Simulation summary

Cd3Zn2Se2Te3 in Imm2
functional: PET-OMat-S (machine-learned potential)
minimum optical phonon frequency ω_min at the Γ point (imaginary modes negative): 30.32 1/cm

Li2ScGaTe4 in I-4, no. 82
functional: r2SCAN+D3(BJ)-ATM
minimum optical phonon frequency ω_min at the Γ point (imaginary modes negative): 44.89 1/cm
average high-frequency dielectric constant: 6.098
polarization-averaged long-wavelength refractive index: 2.469

damiaoite (PtIn2)
functional: MACE-MPA-0 (machine-learned potential)
remark: without LO-TO splitting
ω_max(Γ): 130 1/cm

Pd2In3 in P-3m1, no. 164
functional: optB88-vdW
density of states within about 0.2 eV of the Fermi energy: 0.326 states/eV per atom

CoZn in Pm-3m, no. 221
functional: hybrid DFT (HSE06)
remark: doubtful
elastic constant C11: -46.40 GPa
elastic constant C12: 150.9 GPa
elastic constant C44: -152.4 GPa
highest spin moment of any atom: 1.931 μ_B

Ge4PbC3 in P3m1, no. 156
functional: DFT (r2SCAN)
crystallographic density Dx: 6.786 g/cc
mean nearest-neighbour distance: 1.991 Å
lattice parameter along the a axis: 3.530 Å
cell length c: 12.10 Å
Pb-site bond length averaged over the 3 nearest neighbours: 2.245 Å

ZrSn2S3Se3 in P3m1
functional: r2SCAN+D3(BJ)
atomic volume: 24.4 A^3/atom

GaPGeS in P3m1, no. 156
functional: DFT (LDA)
maximum zone-centre phonon frequency ω_max of the modelled cell: 384.2 1/cm

ordered MoS0.5Se1.5 in C2/m, no. 12
functional: DD-r2SCANH
calculated band gap: 1.25 eV

Ir3Ga2Al in P4/mmm, no. 123, +1.5% biaxial strain in the (001) plane
functional: DFT-PBEsol
calculated band gap: 0.00 eV

ordered PbS0.6Te0.4 in I-4m2, no. 119
functional: MACE-MPA-0 (machine-learned potential)
atomic volume: 37.0 A^3/atom

Ba3Sr5Pb16 in Pm, on the lattice of Ba3Sr5Sn16
functional: DFT-PBEsol
calculated band gap: 0.00 eV

La4Ru4Si3Ge in I4mm, no. 107
functional: HISS
density of states within about 0.4 eV of the Fermi energy: 0.540 states/eV per atom
LaRuGe–LaRuSi mixing energy (P4/nmm endmembers as reference): 0.394 meV per atom

CaCd2ZnSe4 in R3m, no. 160, at 4 GPa
functional: DFT (r2SCAN)
remark: without LO-TO splitting
ω_max(Γ): 285 1/cm

MoPd2Au2 in P-3m1, no. 164
functional: DFT (r2SCAN)
atomic volume: 16.1 A^3/atom

LiCa2AgF6 in R3
functional: DFT-PBEsol
atomic volume: 14.0 A^3/atom

KPtO6I in P312, no. 149
functional: DFT-PBEsol
calculated band gap: 1.98 eV

ordered In0.5Al0.5Sb in R3m, no. 160, +1.5% biaxial strain in the (0001) plane
functional: PBEsol on HSE06 bands + spin-orbit coupling
remark: doubtful
orientation-averaged electron mobility at 300 K: 7720 cm²/(V s)
average electron mobility in the strained plane at 300 K: 8258 cm²/(V s)
electron mobility perpendicular to the strained plane at 300 K: 6645 cm²/(V s)
hole mobility μh at 300 K (averaged over directions): 314.8 cm²/(V s)
μh (strain-plane average, 300 K): 318.7 cm²/(V s)
μh,⊥ (⊥ to strained plane, T = 300 K): 307.2 cm²/(V s)
experimental value: In0.5Al0.5Sb (alloy, F-43m): hole mobility 80 cm²/(V s) (298 K, p-type)

SrTiPt in P4/nmm, no. 129
functional: DFT (r2SCAN)
phonon-limited basal-plane resistivity at 300 K: 24.00 μΩ·cm
ρph(300 K) along c: 207.2 μΩ·cm
λep: 0.325
electronic mean free path at T = 300 K: 5.418 nm

ZrMoAl6 in P4/mmm, no. 123
functional: DFT (LDA)
density of states within about 0.2 eV of the Fermi energy: 0.439 states/eV per atom

Sc2ZrZn6 in P6/mmm, no. 191
functional: DFT-PBEsol
remark: without LO-TO splitting
ω_max(Γ): 235 1/cm

NaGaI4 in I-4, no. 82
functional: evGW0@r2SCAN
calculated minimum direct band gap: 5.857 eV

Cs2CaMnBr6 in P-3m1
functional: DFT (LDA)
remark: doubtful: it includes the strain energy of another functional's geometry
enthalpy of formation: -2.02 eV atom⁻¹

Lu2InGaN4 in Amm2
functional: PET-MAD-S 1.6+D3(BJ) (machine-learned potential)
GH: 42.21 GPa
Hill Young's modulus EH: 115.1 GPa
Poisson's ratio (Hill): 0.364
longitudinal sound velocity vl (polycrystalline): 4.868 km/s
aggregate shear-wave velocity VS: 2.254 km/s
θD from elastic constants: 308.2 K